HSE06 ΔSCF on r2SCAN+rVV10 geometries gives a C atom (bonded to 3 H and C; one of 2 alike) of intact adsorbed AlMe2(OiPr) on amorphous Al₂O₃ with 7.2 F atoms/nm² (areal coverage of 0.90 per square nanometer) (remark: its lab check passed, but had no case like this; one small patch, and a learned potential made the glass; the surface is metastable, as it has a lower form; a bond of the surface opens) a C 1s BE (vs. E_vac of the adsorbate-free surface, one-point calibration to experiment) of 290.66 eV.
PBEsol ΔSCF on r2SCAN+rVV10 geometries gives a C atom (bonded to 3 H and O; one of 4 alike) of intact adsorbed Ti(OMe)4 on β-Si₃N₄(0001) surface with 6.0 NH₂ and 6.0 NH groups per nm² (areal coverage of 0.67 per square nanometer) (remark: its lab check passed, but had no case like this) a C 1s BE (vs. E_vac of the adsorbate-free surface, one-point calibration to experiment) of 290.58 eV.
RPBE ΔSCF on r2SCAN+rVV10 geometries gives a C atom (in CO; bonded to O, and to 4 Ta of the surface) of the adsorbed product of the step Mo(CO)6 → Mo(CO)5* + CO* on bare Ta(110) (coverage 0.81 per nm²) (remark: its lab check passed, but had no case like this; the product may have lower forms) a binding energy of the C 1s photoemission line (zero at the Fermi level, calibrated using one measured line) of 284.13 eV.
PBEsol ΔSCF on r2SCAN+rVV10 geometries predicts that a C atom (bonded to 3 H and Si; one of 2 alike) of intact adsorbed SiMe2Cl2 on Ir(111)-(2×2) with 0.25 ML of O in fcc sites (areal coverage of 0.98 per square nanometer) (remark: its lab check passed, but had no case like this; at best metastable, as a reacted form is lower) has a binding energy of the C 1s photoemission line (zero at the Fermi level, calibrated using one measured line) of 284.07 eV.
PBEsol ΔSCF on r2SCAN+rVV10 geometries gives a C atom (in C5H7O2; bonded to H and 2 C, and to W of the surface) of the adsorbed product of the step Cu(acac)2 → Cu(acac)* + acac* on pristine tungsten (110) substrate (areal coverage of 0.88 per square nanometer) (remark: its lab check passed, but had no case like this; the product may have lower forms) a binding energy of the C 1s photoemission line (zero at the Fermi level, calibrated using one measured line) of 284.32 eV.
HSE06 ΔSCF on r2SCAN+rVV10 geometries predicts that a C atom (in C9H21O3Ti; bonded to 3 H and C; one of 6 alike) of the adsorbed product of the step O-H* + Ti(OiPr)4 → O-Ti(OiPr)3* + iPrOH on hydroxyl-terminated bixbyite In₂O₃(111) with 3.4 bridging OH groups per square nanometer (areal coverage of 0.56 per square nanometer) (remark: its lab check passed, but had no case like this; the product may have lower forms) has a C 1s BE (vs. E_vac of the adsorbate-free surface, one-point calibration to experiment) of 289.42 eV.
PBEsol ΔSCF on r2SCAN+rVV10 geometries gives a C atom (in C4H12N2Ti; bonded to 3 H and N; one of 4 alike) of the adsorbed product of the step O-H* + O-Ti(NMe2)3* → (O)2Ti(NMe2)2* + HNMe2 (earlier: Ti(NMe2)4 binds at O-H and loses NMe2 as HNMe2) on amorphous Ta2O5 with 4.7 OH per nm² (coverage 0.79 per nm²) (remark: its lab check passed, but had no case like this; one small patch, and a learned potential made the glass; the surface is metastable, as it has a lower form; the product may have lower forms) a C 1s BE (vs. E_vac of the adsorbate-free surface, one-point calibration to experiment) of 289.94 eV.
HSE06 ΔSCF on r2SCAN+rVV10 geometries predicts that a C atom (in C4H10Ga; bonded to 3 H and C; 2.4 Å above the adsorbate-free surface's top heavy atom) of reacted GaEt3 (split into C4H10Ga (on O) and C2H5 (on Ga)) on bare β-Ga2O3(010) (coverage 0.73 per nm²) (remark: its lab check passed, but had no case like this; the surface is metastable, as it has a lower form; other products may be lower) has a C 1s BE (vs. E_vac of the adsorbate-free surface, one-point calibration to experiment) of 290.10 eV.
r2SCAN ΔSCF on r2SCAN+rVV10 geometries predicts that a C atom (in C4H13N2OV; bonded to 3 H and N; one of 4 alike) of the adsorbed product of the step O-V(NMe2)3* + H2O → O-V(NMe2)2(OH)* + HNMe2 (earlier: V(NMe2)4 binds at O-H and loses NMe2 as HNMe2) on OH-terminated α-cristobalite SiO₂(101) bearing 4.9 single Si–OH groups per square nanometer (areal coverage of 0.61 per square nanometer) (remark: its lab check passed, but had no case like this; the product may have lower forms) has a C 1s BE (vs. E_vac of the adsorbate-free surface, one-point calibration to experiment) of 291.25 eV.
PBEsol ΔSCF on r2SCAN+rVV10 geometries gives a C atom (in C5HF6O2; bonded to H and 2 C) of reacted hexafluoroacetylacetone (enol) (split into C5HF6O2 (on Mg) and H (on O)) on pristine MgO (100) facet (areal coverage of 0.71 per square nanometer) (remark: its lab check passed, but had no case like this; other products may be lower; less sure, as electrons probably drifted into a level that the hole pulls down) a C 1s BE (vs. E_vac of the adsorbate-free surface, one-point calibration to experiment) of 289.50 eV.
r2SCAN ΔSCF on r2SCAN+rVV10 geometries predicts that a C atom (bonded to 2 H, and to N and Ti of the surface) of intact adsorbed CH2 on pristine TiN (100) facet (areal coverage of 0.86 per square nanometer) (remark: its lab check passed, but had no case like this) has a binding energy of the C 1s photoemission line (zero at the Fermi level, calibrated using one measured line) of 284.81 eV.
PBEsol ΔSCF on r2SCAN+rVV10 geometries predicts that a C atom (in C6H15O3Si; bonded to 3 H and C; one of 3 alike) of reacted Si(OEt)4 (split into C6H15O3Si (on Hf and O) and C2H5O (on Hf)) on clean monoclinic HfO₂(001) slab (areal coverage of 0.95 per square nanometer) (remark: its lab check passed, but had no case like this; the surface is metastable, as it has a lower form; other products may be lower) has a C 1s BE (vs. E_vac of the adsorbate-free surface, one-point calibration to experiment) of 291.04 eV.
r2SCAN ΔSCF on r2SCAN+rVV10 geometries predicts that a C atom (in C6H7; bonded to H and 2 C, and to Al of the surface; one of 4 alike) of reacted Pt(MeCp)Me3 (split into C3H9Pt (on Al) and C6H7 (on Al)) on bare Al(111) (coverage 0.91 per nm²) (remark: its lab check passed, but had no case like this; other products may be lower) has a binding energy of the C 1s photoemission line (zero at the Fermi level, calibrated using one measured line) of 284.92 eV.
RPBE ΔSCF on r2SCAN+rVV10 geometries predicts that a C atom (bonded to H, 2 C and Co, and to Rh of the surface) of intact adsorbed CoCp2 on bare Rh(111) (coverage 1.01 per nm²) (remark: its lab check passed, but had no case like this; partly dissociated, with a bond stretched by over 18%; includes a rearrangement of the slab) has a binding energy of the C 1s photoemission line (zero at the Fermi level, calibrated using one measured line) of 284.38 eV.
HSE06 ΔSCF on r2SCAN+rVV10 geometries gives a C atom (in C10H24N3W; bonded to N and 3 C; one of 2 alike) of reacted W(NtBu)2(NMe2)2 (split into C10H24N3W (on Al and N) and C2H6N (on Al)) on bare AlN(10-10) (coverage 0.59 per nm²) (remark: its lab check passed, but had no case like this; other products may be lower) a C 1s BE (vs. E_vac of the adsorbate-free surface, one-point calibration to experiment) of 291.30 eV.
RPBE ΔSCF on r2SCAN+rVV10 geometries gives a C atom (bonded to 2 H and 2 C) of intact adsorbed (3-aminopropyl)triethoxysilane on pristine copper (111) substrate (areal coverage of 0.67 per square nanometer) (remark: its lab check passed, but had no case like this) a binding energy of the C 1s photoemission line (zero at the Fermi level, calibrated using one measured line) of 284.95 eV.